Hf2Pd2Au, (001) slab, thickness ≈ 10 Å, indices referred to the ordered cell, Ni substituted for the outermost Au by GGA-PBEsol => density of electronic states g(E) within roughly 0.2 eV on either side of the Fermi level 0.660 states/eV per atom
tetragonal Sc2TiNbGe2(001) surface (P-4m2, No. 115), film thickness 14.6 Å by TASK => density of electronic states g(E) within roughly 0.2 eV on either side of the Fermi level 0.510 states/eV per atom
orthorhombic Nb3WMo2(100) surface (Cmmm, No. 65), film thickness 4.5 Å by HSE06 hybrid DFT => density of electronic states g(E) within roughly 0.2 eV on either side of the Fermi level 0.835 states/eV per atom
orthorhombic Au3Ag4(010) surface (Immm, No. 71), film thickness 10.2 Å by DFT-LDA => density of electronic states g(E) within roughly 0.2 eV on either side of the Fermi level 0.278 states/eV per atom